Simulation summary

r2SCANh predicts that a Hf-on-Nb substitution in Ca₂LaNbO₆ (Pc) (substitution level 1/4) has a computed largest eigenvalue gap in the neighborhood of the Fermi level of 3.709 eV, a computed energy separation between the highest filled and lowest empty states of 1.266 eV, a total spin moment ms of the cell of 1 Bohr magnetons and a largest on-site spin moment of 0.627 Bohr magnetons.
r2SCAN meta-GGA gives WAu9Sn2 (P1) (middle pair) (remark: doubtful: the reference from which the result counts may be unsound) a binding energy Eb of the defect pair (negative for attraction) of -0.158 eV.
HSE06 hybrid DFT gives an Ir-on-Ru substitution (site 4 of 4) in ordered Ta₀.₅Nb₀.₅Ru₂Rh (Pmm2) (substitution level 1/16) a N(E) within ~0.4 eV of EF of 0.680 states/eV per atom.
r2SCAN meta-GGA predicts that the (110) surface of CHf₄N₃ (P4/mmm) (9.1 Å thin film) has an electron work function of 2.22 eV.
DFT (PBEsol) predicts that a neutral La-on-Ag antisite defect in AgLa₅Sn₂ (I4/mmm) (32-site supercell) has a N(E) within ~0.4 eV of EF of 1.076 states/eV per atom.
vdW-DF-C09 gives a Cl-on-Se substitution (site 1 of 3) in ordered Hg₀.₂₅Zn₀.₇₅S₀.₆₂₅Se₀.₃₇₅ (R3m) (substitution level 1/9) a computed energy separation between the highest filled and lowest empty states of 0.000 eV.
r2SCAN meta-GGA predicts that AlSr₆Zn₅ (P2/m) has a N(E) within ~0.4 eV of EF of 0.659 states/eV per atom.
r2SCAN meta-GGA gives neutral interstitial Cu in ordered InP₀.₃₇₅As₀.₅Sb₀.₁₂₅ (R3m) (48-atom simulation cell, with respect to the elemental phases) a defect formation energy of 1.73 eV.
r2SCAN meta-GGA gives Cl₅Fr₂MoO (I4mm) an E_form of -1.86 eV atom⁻¹.
HSE06 hybrid DFT gives a Eu-on-Sr substitution in Al₂CuSr (R3̄m) (substitution level 1/8) a N(E) within ~0.4 eV of EF of 0.430 states/eV per atom, an electron spin polarization in an energy window around EF of -7.93 %, a total spin moment ms of the cell of 9.393 Bohr magnetons and a largest on-site spin moment of 7.100 Bohr magnetons.
PBEsol+D3 predicts that the (100) surface of ordered InP₀.₂₅As₀.₇₅ (Pmn2₁) (10.7 Å thin film) has a computed electronic band gap of 0.70 eV.
PET-OMat-S (machine-learned potential) predicts that a Nb-on-Zr substitution in CoIrZr₂ (P4/mmm) (substitution level 1/16) (remark: not the ground state) has a substitution energy E_sub of 0.97 eV.